Calculated properties

LDA gives rhombohedral yttrium zirconium arsenide (YZrAs2) [R-3m] a DOS within ~0.2 eV of E_F of 0.418 states/eV per atom and a mean Fermi velocity ⟨v_F⟩ of 5.869 10⁵ m/s. MS-B86bl gives Ta2HfW5 [Pmm2] a DOS within ~0.2 eV of E_F of 0.875 states/eV per atom. v2-sregTM gives tetragonal BaMgAg intermetallic [P4/nmm] (remark: doubtful: the average over energy may be far from the value at the Fermi level itself, and can even change the other way) a DOS within ~0.2 eV of E_F of 0.832 states/eV per atom. vdW-DF-C09 gives VZn3 [Pm-3m] a DOS within ~0.2 eV of E_F of 0.458 states/eV per atom and a mean Fermi velocity ⟨v_F⟩ of 3.834 10⁵ m/s. HSE06 predicts that trigonal yttrium hafnium nitride (YHf2N3) [P-3m1] (-2% uniaxial strain along [0001]) has a DOS within ~0.2 eV of E_F of 0.210 states/eV per atom, a strain energy of 6.531 meV/atom and a uniaxial tensile stress (negative in compression) of -8.242 GPa. LDA predicts that trigonal LaIn2NC2 [P-3m1] has a DOS within ~0.2 eV of E_F of 0.799 states/eV per atom. vdW-DF3-opt1 gives tetragonal HfTaCd intermetallic [P4/nmm] (on the lattice of HfTaAg) a DOS within ~0.2 eV of E_F of 0.699 states/eV per atom. r2SCAN gives tetragonal Rh5Cu intermetallic [P4/mmm] a DOS within ~0.2 eV of E_F of 1.268 states/eV per atom. PBEsol predicts that orthorhombic AuCu2Ag intermetallic [Pmmm] (remark: doubtful: the average over energy may be far from the value at the Fermi level itself, and can even change the other way) has a DOS within ~0.2 eV of E_F of 0.284 states/eV per atom. HSE06 predicts that rhombohedral Zr2CSb [R-3m] has a DOS within ~0.2 eV of E_F of 0.439 states/eV per atom and a mean Fermi velocity ⟨v_F⟩ of 6.021 10⁵ m/s. HSE06 gives orthorhombic hafnium yttrium boride (HfYB4) [Pmmm] a DOS within ~0.2 eV of E_F of 0.172 states/eV per atom, a Voigt–Reuss–Hill shear modulus of 212.0 GPa, a VRH Young's modulus of 476.5 GPa, a ν (Hill average) of 0.124, a longitudinal sound speed in the polycrystalline material of 7.904 km/s and a shear sound speed (polycrystalline) of 5.179 km/s. optB88-vdW predicts that orthorhombic TaWCN [Pmn2_1] has a DOS within ~0.2 eV of E_F of 0.279 states/eV per atom. mBEEF gives Hf2VTiN4 [Pmm2] a DOS within ~0.2 eV of E_F of 0.280 states/eV per atom, a spin polarization around the Fermi energy of -19.13 % and a largest local magnetic moment (spin contribution) of 2.139 μ_B. r2SCAN gives Ti2Mg [Cmcm] (on the lattice of Ti2In) a DOS within ~0.2 eV of E_F of 1.252 states/eV per atom. HSE06 gives cubic Nb3Pd intermetallic [Pm-3n] a DOS within ~0.2 eV of E_F of 0.637 states/eV per atom. vdW-DF predicts that orthorhombic TiTaW6 intermetallic [Amm2] has a DOS within ~0.2 eV of E_F of 0.567 states/eV per atom. PBEsol predicts that Ti3Mo5 [Im-3m] has a DOS within ~0.2 eV of E_F of 1.266 states/eV per atom, a Voigt–Reuss–Hill shear modulus of 27.68 GPa, a VRH Young's modulus of 79.54 GPa, a C11 of 293.6 GPa, a C12 of 167.8 GPa and a C44 of 14.79 GPa. HSE06 gives orthorhombic scandium titanium nitride (Sc2TiN2) [Immm] a DOS within ~0.2 eV of E_F of 0.451 states/eV per atom. HSE06 gives Ge3C [R-3m] (+2.4% biaxial strain in the (0001) plane) a DOS within ~0.2 eV of E_F of 0.060 states/eV per atom, a strain energy of 13.33 meV/atom and an average in-plane stress (tensile positive) of 4.942 GPa. revTPSS gives NbVFe [Imma] (on the lattice of NbMnFe) a DOS within ~0.2 eV of E_F of 1.219 states/eV per atom. WC gives Ti2AlO [P63/mmc] a DOS within ~0.2 eV of E_F of 0.666 states/eV per atom. HSE06+D3(BJ) gives Sn2TiSe4Te2 [C2/m] (remark: doubtful: it relaxed to a cell whose proportions differ from the given one's by over 8%) a DOS within ~0.2 eV of E_F of 0.251 states/eV per atom. PBEsol predicts that orthorhombic Pb2Ge3C [Imm2] has a DOS within ~0.2 eV of E_F of 0.363 states/eV per atom. HSE06 gives orthorhombic ordered In0.5Ga0.5As [Pmm2] a DOS within ~0.2 eV of E_F of 0.310 states/eV per atom. r2SCAN predicts that tetragonal scandium zirconium bismuth antimonide (Sc2Zr2BiSb) [I4mm] has a DOS within ~0.2 eV of E_F of 0.991 states/eV per atom. LDA predicts that TiCuPt [P63/mmc] has a DOS within ~0.2 eV of E_F of 0.729 states/eV per atom. PBEsol gives tetragonal titanium copper germanide (Ti2CuGe) [P4/mmm] (-1% biaxial strain in the (001) plane) a DOS within ~0.2 eV of E_F of 0.975 states/eV per atom, a mean Fermi velocity ⟨v_F⟩ of 2.759 10⁵ m/s, a strain energy of 1.226 meV/atom and an average in-plane stress (tensile positive) of -1.334 GPa. optPBE-vdW gives tetragonal barium nickel phosphide (BaNi2P2) [I4/mmm] (at 1.5 GPa) a DOS within ~0.2 eV of E_F of 0.749 states/eV per atom. r2SCAN+rVV10 gives Rh3Sb [I4/mmm] a DOS within ~0.2 eV of E_F of 1.376 states/eV per atom and a mean Fermi velocity ⟨v_F⟩ of 2.424 10⁵ m/s. optB88-vdW gives cubic Hf2RuCu intermetallic [Fm-3m] (-1.6% uniaxial strain along [110]) a DOS within ~0.2 eV of E_F of 0.753 states/eV per atom and a mean Fermi velocity ⟨v_F⟩ of 3.700 10⁵ m/s. HSE06 gives rhombohedral SrNiCuGa intermetallic [R3m] a DOS within ~0.2 eV of E_F of 0.473 states/eV per atom and a mean Fermi velocity ⟨v_F⟩ of 6.748 10⁵ m/s. LAK gives infinite-layer SrCuO2 [P4/mmm] (+0.8% biaxial strain in the (001) plane) a DOS within ~0.2 eV of E_F of 0.178 states/eV per atom and a mean Fermi velocity ⟨v_F⟩ of 6.780 10⁵ m/s.